Simulation summary

## BiS2Sb3Se2Te2 (Pm)
r2SCAN+D3(BJ) results
reciprocal of the direction-averaged inverse hole effective mass: 0.192 m0

## Ti-In compound TiIn (Pmma), (100)-oriented surface, 9.7 Å thick film
DFT (PBEsol) results
vacuum work function: 4.28 eV

## GdFe2B2 (I4/mmm)
HSEsol results
density of states N(E) averaged over approximately E_F ± 0.2 eV: 0.317 states/eV per atom
spin polarization near the Fermi level: -31.20 %
maximum local spin moment: 7.075 μ_B

## Cu2CdSiS4 (Pmn21), V substituting for Si, 1 in 4
revPBE0 results
calculated E_gap (HOMO-LUMO): 1.971 eV
net μ_spin per cell: 1 μ_B
maximum local spin moment: 1.116 μ_B